r2SCAN meta-GGA predicts that MoO3 (Pc) has an electronic permittivity by r2SCAN of 5.24. Experimentally, MoO3 (Pnma) has an electronic permittivity of 5.7. r2SCAN meta-GGA predicts that CsAs2F7 (C2) has an electronic permittivity by r2SCAN of 2.17. r2SCAN meta-GGA gives Sr2BiNbO6 (P21/c) an electronic permittivity by r2SCAN of 5.39. r2SCAN meta-GGA predicts that Cs3LaI4Br2 (P42/m) has an electronic permittivity by r2SCAN of 3.21. r2SCAN meta-GGA gives BeCN2 (I-4m2) an electronic permittivity by r2SCAN of 3.52. r2SCAN meta-GGA gives Ca5P3H (P63/mcm) an electronic permittivity by r2SCAN of 7.82. r2SCAN meta-GGA gives Ga4GeSiTe2 (I-4) an electronic permittivity by r2SCAN of 12.95. r2SCAN meta-GGA predicts that Cu3NbO4 (Cmmm) has an electronic permittivity by r2SCAN of 7.21. r2SCAN meta-GGA gives InAlCl4 (I41/a) an electronic permittivity by r2SCAN of 2.99. r2SCAN meta-GGA gives K2SrZnBi2 (R-3m) an electronic permittivity by r2SCAN of 8.96. r2SCAN meta-GGA gives Cs2NaGaSb2 (Ibam) an electronic permittivity by r2SCAN of 7.28. r2SCAN meta-GGA predicts that Tl4BeO2F2 (C2) has an electronic permittivity by r2SCAN of 6.31.